Calculations on phosphorus on the nitrogen site in CuC3NH4I (P-1) (Δμ from equilibrium with the host's decomposition products) with r2SCAN+rVV10 with HSE06 band edges yield a formation energy with Fermi level at valence band top (charge 0) of 0.05 eV. With r2SCAN with HSE06 band edges, we obtain for iron on the hafnium site in β-HfMo2O8 (Δμ at the growth limit of lowest defect ΔHf) a formation energy with Fermi level at valence band top (charge +2) of 1.02 eV, a formation energy with Fermi level at valence band top (charge +1) of 1.85 eV, a formation energy with Fermi level at valence band top (charge 0) of 2.81 eV, a formation energy with Fermi level at valence band top (charge -1) of 4.03 eV and a formation energy with Fermi level at valence band top (charge -2) of 7.84 eV.